Calculations on the (110) surface of TiTaPtAl3 (space group Amm2) (8.2 Å film) with r2SCAN+SOC yield a surface energy γ of 2.2 J m⁻².

With r2SCAN meta-GGA, we obtain for the (010) surface of Sc4AsTe4 (space group C2/m) (8.0 Å film) a surface energy γ of 0.8 J m⁻².

With GGA-PBEsol, we obtain for the (110) surface of orthorhombic PrGeSi (space group Imma) (4.3 Å film) (remark: doubtful) a work function φ of 3.6 eV.

With GGA-PBEsol, we obtain for a neutral As vacancy (site 2 of 5) in Al6As5Sb (space group P3m1) (48-atom cell) (remark: doubtful) a cell spin magnetic moment of 0.333 μ_B and a maximum atom-resolved spin moment of 0.023 μ_B.

With r2SCAN meta-GGA, we obtain for the (001) surface of orthorhombic Zr2ZnN (space group Cmcm) (6.6 Å film) a surface energy γ of 1.7 J m⁻².

With HSE06 hybrid DFT, we obtain for rhombohedral Pb3Sn2S2Se3 (space group R3m) a lattice parameter along the a axis of 4.263 Å, a c lattice constant of 52.21 Å, a mass density of 7.032 g/cm^3, a mean NN distance of 2.983 Å and a minimum interatomic distance of 2.954 Å.

Calculations on Hf substituting for Nb in NbPtSi (space group Pnma) (1 in 8) with WC yield a density of states within about 0.4 eV of the Fermi energy of 0.553 states/eV per atom.

Calculations on the neutral germanium vacancy (V_{Ge}) (site 1 of 2) in monoclinic ordered Hf0.5Ti0.5GeO4 (space group Cm) (36-atom cell, from the pure elements) with HSE06 hybrid DFT yield a formation enthalpy of 11.6 eV.

Calculations on a (010) film of HfCo6Zn5 (about 12 Å thick ({110} on the underlying cubic axes), with Li for the outermost Zn) with r2SCAN meta-GGA (remark: doubtful: the run may have ended in a false, metastable or unconverged electronic or spin state) yield a density of states within about 0.2 eV of the Fermi energy of 0.699 states/eV per atom and a spin polarisation near the Fermi level of 5.61 %.

With GGA-PBEsol, we obtain for the (001) surface of monoclinic La2Rh2Zn (space group C2/c) (3.8 Å film) a surface energy γ of 1.3 J m⁻².

Calculations on pseudo-hollandite TlCr5S8 with HSEsol (remark: not the ground state) yield a theoretical largest spacing between adjacent energy levels near the Fermi level of 1.538 eV, a theoretical ε(lowest unoccupied) − ε(highest occupied) of 1.538 eV and a maximum atom-resolved spin moment of 2.981 μ_B.

With r2SCAN meta-GGA, we obtain for Ru substituting for Ir in FeIr4Co3 (space group C2/m) (1 in 16) (remark: doubtful) a lattice parameter along the a axis of 5.340 Å, a unit-cell parameter b of 5.342 Å and an average distance from the impurity site to the 12 nearest atoms of 2.631 Å.

Calculations on a sheet of W2S3Te (space group P2/m) (2 layers) with HSE06+D3 (remark: doubtful) yield a hole conductivity effective mass (directional harmonic mean) of 2.072 m0.

Calculations on the (11-20) surface of hexagonal CoWP2 (space group P63/mmc) (8.2 Å film) with DFT-LDA yield a surface energy γ of 2.8 J m⁻².

With DFT-LDA, we obtain for tellurium-site antimony (Sb_{Te}) (site 2 of 4) in trigonal ordered Hf0.8Zr0.2Se1.2Te0.8 (space group P3m1) (1 in 12) a density of states within about 0.4 eV of the Fermi energy of 0.254 states/eV per atom.

With r2SCAN meta-GGA, we obtain for Ga substituting for Pd (site 2 of 2) in Na2Pd3O4 (space group Immm) (1 in 12) (remark: doubtful: the moment doesn't fit the electron count, so bands are partly filled on this k-mesh) a theoretical ε(lowest unoccupied) − ε(highest occupied) of 0.000 eV.

With GGA-PBEsol, we obtain for cadmium-site vanadium in monoclinic Cd2HgTe3 (space group C2) (5.56% V) a lattice parameter along the a axis of 7.779 Å, a unit-cell parameter b of 4.454 Å, a c lattice constant of 10.33 Å, an average distance from the impurity site to the 4 nearest atoms of 2.786 Å and a relative change in volume per atom of -1.438 %.

Calculations on a neutral Hf vacancy (site 2 of 3) in Hf5ZrC2N4 (space group P-3m1) (36-atom cell) with r2SCAN meta-GGA yield a density of states within about 0.4 eV of the Fermi energy of 0.217 states/eV per atom.

With GGA-PBEsol, we obtain for the (110) surface of cubic Li2MgIn (space group Fm-3m) (14.1 Å film) a surface energy γ of 0.7 J m⁻².

With GGA-PBEsol, we obtain for rhombohedral Mg4AuZn3 (space group R-3m) an enthalpy of formation of -0.2 eV/atom.

Calculations on Co substituting for Cu in stannite Cu2CdSnSe4 (space group I-42m) (1 in 8) with HSE06 hybrid DFT (remark: doubtful: it includes the strain energy of another functional's geometry) yield a substitution energy of 0.2 eV.

With HSE06 hybrid DFT, we obtain for a neutral In vacancy (site 8 of 8) in In8N7As (space group Pm) (32-atom cell) a density of states within about 0.4 eV of the Fermi energy of 0.082 states/eV per atom.

Calculations on the (100) surface of CaNiGe (space group P4/nmm) (8.3 Å film) with r2SCAN meta-GGA yield a mean NN distance of 2.498 Å, a film thickness measured between the outermost atomic centers of 6.510 Å and a minimum interatomic distance of 2.296 Å.

With DFT-LDA, we obtain for the (100) surface of tetragonal ZrIn3 (space group I4/mmm) (6.3 Å film) (remark: doubtful) a density of states within about 0.2 eV of the Fermi energy of 0.860 states/eV per atom.